DFT results

[PBEsol] CuAuHf₂Si₄ (P4̄m2, no. 115), (110) biaxial strain, ε = +1.6%: volume = 15.9 Å^3/atom
[rev-vdW-DF2] cubic diamond (carbon): Voigt-Reuss-Hill Poisson ratio ν_VRH = 0.069, HV (empirical estimate) = 78.46 GPa, longitudinal wave speed cL in a polycrystal = 17.94 km/s, speed of sound (shear waves, polycrystal) = 12.20 km/s, θD from elastic constants = 2215 K [measured: Poisson's ratio = 0.069 (diamond, CVD diamond), hardness = 8000 kgf/mm² (diamond), longitudinal speed of sound = 18000 m/s (diamond), transverse speed of sound = 12.3 km/s (diamond, derived from measured elastic constants), Debye temperature = 1860 K (diamond, approximate)]